Computed values

Task: estimate the ωB97M-V//ωB97X-D3(BJ) result for gaseous Ru(PF3)5 (name: pentakis(trifluorophosphine)ruthenium).
Answer: Ru 4d character of the vertically ionized orbital 49 %, P 3p character of the vertically ionized orbital 22 %, F 2p character of the vertically ionized orbital 11 %, P 3s character of the vertically ionized orbital 10 %, portion of the vertically ionised orbital falling outside the shells occupied in the free atoms 6 % and r.m.s. radius of the orbital that loses an electron on vertical ionisation 1.8 Å